HSE06 gives a pair made of magnesium at the hafnium position and a copper interstitial in monoclinic HfO2 [P21/c] (charge +2, spin 1/2, about C1 symmetry, nucleus: Hf with 7 O at 2.03 to 2.26 Å, 2.12 Å from the atom with the most spin) a spin density integrated over the atom's Voronoi cell of -0.013 electrons, a PAW-sphere s spin population of the atom of -0.001 electrons, a p-orbital spin population in the atom's PAW sphere of -0.001 electrons and a Nd↑ − Nd↓ in the atom's PAW sphere of -0.014 electrons.